## GaInO₄Zn (P2/m, no. 10), W_In-Zn_Ga pair, cation-ordered model, 6-fold O-coordinated In site, mean neighbour distance 2.19 Å, spin moment 0 μB at charge +2 and 1 μB at charge +1
DD-r2SCAN results
remark: such values missed their lab check
E_rel (q = +2, from the q = +1 geometry): 1.17 eV
dimensionless Huang–Rhys coupling constant S for the defect relaxing in charge state +2 from its charge +1 geometry: 55
1D effective phonon energy ħΩ, charge +2, +2/+1 CCD: 18 meV
E_rel (q = +1, from the q = +2 geometry): 1.26 eV
dimensionless Huang–Rhys coupling constant S for the defect relaxing in charge state +1 from its charge +2 geometry: 62
1D effective phonon energy ħΩ, charge +1, +2/+1 CCD: 17 meV

## wurtzite GaN, Ca_Ga-V_Ga pair, total spin moment of 1 μB in the +1 charge state and 0 μB in the 0 charge state
HISS results
remark: the same atoms are lower as another defect; such values missed their lab check
E_rel (q = +1, from the q = 0 geometry): 0.75 eV
dimensionless Huang–Rhys coupling constant S for the defect relaxing in charge state +1 from its charge 0 geometry: 19
1D effective phonon energy ħΩ, charge +1, +1/0 CCD: 34 meV
E_rel (q = 0, from the q = +1 geometry): 0.78 eV
dimensionless Huang–Rhys coupling constant S for the defect relaxing in charge state 0 from its charge +1 geometry: 20
1D effective phonon energy ħΩ, charge 0, +1/0 CCD: 35 meV

## HfSiO4 (I41/amd), N on O's site, net spin 1 μB at charge +2 and 0 μB at charge +1, in a metastable form at charge +1
HISS results
remark: one charge is never the lowest (negative U); the same atoms are lower as another defect; such values missed their lab check
E_rel (q = +2, from the q = +1 geometry): 1.37 eV
dimensionless Huang–Rhys coupling constant S for the defect relaxing in charge state +2 from its charge +1 geometry: 29
1D effective phonon energy ħΩ, charge +2, +2/+1 CCD: 42 meV
E_rel (q = +1, from the q = +2 geometry): 1.42 eV
dimensionless Huang–Rhys coupling constant S for the defect relaxing in charge state +1 from its charge +2 geometry: 29
1D effective phonon energy ħΩ, charge +1, +2/+1 CCD: 43 meV

## w-AlN, Re_Al defect, total spin moment of 0 μB in the +4 charge state and 1 μB in the +3 charge state
HISS results
remark: an unsure charge correction; such values missed their lab check
E_rel (q = +4, from the q = +3 geometry): 0.83 eV
dimensionless Huang–Rhys coupling constant S for the defect relaxing in charge state +4 from its charge +3 geometry: 13
1D effective phonon energy ħΩ, charge +4, +4/+3 CCD: 59 meV
E_rel (q = +3, from the q = +4 geometry): 0.86 eV
dimensionless Huang–Rhys coupling constant S for the defect relaxing in charge state +3 from its charge +4 geometry: 13
1D effective phonon energy ħΩ, charge +3, +4/+3 CCD: 59 meV